Calculated properties

## a-InGaZnO₄ containing one V_O (cooling rate = 3 K/ps), mean over sites
DD-PBE0 results
remark: a learned potential made the glass; not checked against measurements; in r2SCAN it would probably ionise first at most sites; a larger cell would probably lower r2SCAN's barrier at most sites
smallest single-jump barrier for the vacancy to move, charge 0: 1.81 eV

## SiO₂(101) (α-cristobalite, single SiOH: 4.9 nm⁻²), F atom (bonded to B; F-B 1.37 Å; one of 2 alike) of intact adsorbed BF3, coverage 0.61 per nm²
r2SCAN ΔSCF on r2SCAN+rVV10 geometries results
remark: not checked against measurements
ΔE_B(F 1s) relative to B-bonded F in BF₃ gas: -2.48 eV
F 1s CLS in the initial-state approximation, relative to F bonded to B in isolated BF₃ molecules: -1.25 eV
final-state relaxation contribution to the F 1s chemical shift from fluorine bonded to boron in the free BF₃ molecule: -1.23 eV